First-principles data

Q: What does r²SCAN give for Ga2Pd2Mg7(113) [C2/m]?
A: The surface energy per unit area is 0.7 J/m2.

Task: estimate the r²SCAN+rVV10 result for RbAuI3 [C2/m].
Answer: shear elastic modulus 5 GPa and Young's modulus 14 GPa

Q: What does r²SCAN+rVV10 give for Zn3MgSe4(102) [I-42m]?
A: The surface energy per unit area is 0.6 J/m2.

Q: What does PBEsol give for the (100) surface of Sc5Ge2Te2 [Cmce]?
A: The surface energy per unit area is 0.6 J/m2.

Q: What does r²SCAN give for Co23B6 [Fm-3m]?
A: The crystal density is 8.45 g/cc, the formation energy with respect to competing phases is 38 meV/atom, the E_coh is 5.11 eV per atom and the density of states at the Fermi energy is 0.78 per eV per atom.

Q: What does r²SCAN give for CoZr2Sc(021) [Pnma] (no spin)?
A: The work function Φ is 3.7 eV.

Q: What does r²SCAN give for Cu3Au-type Pd3Mn?
A: The shear elastic modulus is 56 GPa and the Young's modulus is 150 GPa.

Task: estimate the r²SCAN result for alpha-LiAlO2 [R-3m].
Answer: magnetic moment 0.0 μB per atom